First-principles data

compound & symmetry & system & theory & remark & result \\
\hline
Pd3Se2 & R3, #146 & S incorporated on the Se sublattice, 1/14 substitution & optB88-vdW & - & electronic DOS in a window of about ±0.4 eV centered on the Fermi energy 0.400 states/eV per atom \\
SrMg2Zn9 & C2/m, #12 & - & DFT-HSE06 & - & electronic DOS in a window of about ±0.4 eV centered on the Fermi energy 0.257 states/eV per atom \\
TiV2MoN4 & P3m1 & neutral Ti-on-V antisite (site 2 of 2), 32-atom cell & DFT-r2SCAN & - & electronic DOS in a window of about ±0.4 eV centered on the Fermi energy 0.430 states/eV per atom \\
Ge7C & Pmm2, #25 & P incorporated on the Ge sublattice (site 2 of 5), 3.57% P doping & GFN1-xTB (tight binding) & - & electronic DOS in a window of about ±0.4 eV centered on the Fermi energy 0.117 states/eV per atom \\
L12 Pt3Ag & Pm-3m & Zr substituting for Ag, 1 in 8 & BEEF-vdW & - & electronic DOS in a window of about ±0.4 eV centered on the Fermi energy 0.855 states/eV per atom \\
LaPt2Au2 & Immm & - & DFT (LDA) & - & electronic DOS in a window of about ±0.4 eV centered on the Fermi energy 0.379 states/eV per atom \\
Ti2Al5 & P-1, #2 & neutral antisite Al on the Ti sublattice, supercell size: 28 atoms & DFT-HSE06 & - & electronic DOS in a window of about ±0.4 eV centered on the Fermi energy 0.408 states/eV per atom \\
BaIrRhCu & R3m, #160 & neutral Cu-site vacancy, supercell size: 32 atoms & DFT-PBEsol & - & electronic DOS in a window of about ±0.4 eV centered on the Fermi energy 0.890 states/eV per atom; spin polarization around the Fermi energy -7.98 %; largest atomic spin magnetic moment 0.364 μB \\
Zr2PtGa2 & P4/mbm, #127 & neutral antisite Zr on the Ga sublattice, supercell size: 30 atoms & DFT-r2SCAN & - & electronic DOS in a window of about ±0.4 eV centered on the Fermi energy 0.451 states/eV per atom \\
TaW4N5 & Cm, #8 & neutral antisite Ta on the W sublattice (site 1 of 2), supercell size: 30 atoms & DFT-PBEsol & - & electronic DOS in a window of about ±0.4 eV centered on the Fermi energy 0.423 states/eV per atom \\
Y4Au3Zn & P4/mmm & neutral Zn vacancy, 32-atom cell & DFT-HSE06 & - & electronic DOS in a window of about ±0.4 eV centered on the Fermi energy 0.505 states/eV per atom \\
ZrTa2C3 & C2/c, #15 & neutral interstitial H atom, supercell size: 36 atoms & DFT-HSE06 & - & electronic DOS in a window of about ±0.4 eV centered on the Fermi energy 0.225 states/eV per atom \\
Ca2Au9Sn & C2/m, #12 & Pd incorporated on the Au sublattice (6-fold site), 1/27 substitution & r2SCAN+SOC & - & electronic DOS in a window of about ±0.4 eV centered on the Fermi energy 0.354 states/eV per atom \\
Ti3B4 & C2/m, #12 & Na incorporated on the Ti sublattice (7-fold site), 1/15 substitution & DFT-r2SCAN & - & electronic DOS in a window of about ±0.4 eV centered on the Fermi energy 0.392 states/eV per atom \\
YCoRhB2C & I-4m2, #119 & - & DFT-HSE06 & doubtful: the average over energy may be far from the value at the Fermi level itself, and can even change the other way & electronic DOS in a window of about ±0.4 eV centered on the Fermi energy 0.297 states/eV per atom \\
TiCo & Pnma, #62 & - & BEEF-vdW & - & electronic DOS in a window of about ±0.4 eV centered on the Fermi energy 0.875 states/eV per atom \\